DFT results

hybrid DFT (HSE06) predicts that Al$_{4}$O$_{11}$Sc$_{4}$ (P1) has a calculated direct band gap of 2.75 eV.
hybrid DFT (HSE06) predicts that AgGaMg$_{2}$Te$_{4}$ (I$\bar{4}$2m) has a calculated direct band gap of 2.15 eV, a crystallographic density D$_{x}$ of 4.73 g/cm3 and an energy above the convex hull of competing phases of 10 meV atom⁻¹.